| Crystal | Space group | System | Theory | Result |
|---|---|---|---|---|
| aluminum nitride | P6₃mc | N recoil, WZ, PKA coordinated by 4 Al, 192 atoms, 0 K, [-0.37 1 -0.63 0.32] recoil, 20° to a PKA→bonded neighbor vector, impact parameter b = 0.7 Å for Al 1.8 Å downrange, single run, E_PKA = 39.1 eV | r²SCAN molecular dynamics | recoil atom kinetic energy after 292.74 fs 0.03 eV |
| Si3N4 | - | recoiling N atom, β-Si3N4 structure, on a threefold axis, bonded to 3 Si, 182-atom cell at 0 K, kicked along [-0.81 1 -0.19 -0.42], 18° from pointing at a bonded neighbour, on a line that passes 0.6 Å from the Si atom 1.6 Å ahead, one trajectory after a recoil of 32.6 eV | r²SCAN molecular dynamics | recoil atom kinetic energy after 291.49 fs 0.03 eV |